First-principles data

Calculations on a neutral Se-site vacancy (v_{Se}) (next to 2 Mo and 1 V) in Mo2Se8VW in Pmm2, #25 (24 atoms per supercell) with PBEsol+DMFT yield a maximum long-time d-shell magnetic moment in the paramagnetic phase of 0.773 μB and a maximum equal-time d-shell moment of 1.999 μB.
With PBEsol+DMFT, we obtain for In on the Zn site (In_{Zn}) in Mn2NRuZn in P4/mmm, #123 (site fraction 1/8) a maximum long-time d-shell magnetic moment in the paramagnetic phase of 2.397 μB and a maximum equal-time d-shell moment of 2.886 μB.